[r²SCAN] lanthanum rhodium boride (LaRh2B2) (Fddd): optical absorption per unit volume of a small spherical particle in water between 400 and 700 nm = 12 μm²/μm³, optical absorption per unit volume of a small spherical particle in water between 700 and 1350 nm = 7.9 μm²/μm³
[r²SCAN] niobium cobalt boride (Nb3Co4B7) (Cmcm): optical absorption per unit volume of a small spherical particle in water between 400 and 700 nm = 13 μm²/μm³, optical absorption per unit volume of a small spherical particle in water between 700 and 1350 nm = 4.2 μm²/μm³
[r²SCAN] intermetallic Cr3Rh2Ir3 (Immm): optical absorption per unit volume of a small spherical particle in water between 400 and 700 nm = 7.7 μm²/μm³, optical absorption per unit volume of a small spherical particle in water between 700 and 1350 nm = 3.0 μm²/μm³
[r²SCAN] lanthanum nickel copper antimonide (La2Ni4CuSb3) (P-4m2): optical absorption per unit volume of a small spherical particle in water between 400 and 700 nm = 19 μm²/μm³, optical absorption per unit volume of a small spherical particle in water between 700 and 1350 nm = 7.2 μm²/μm³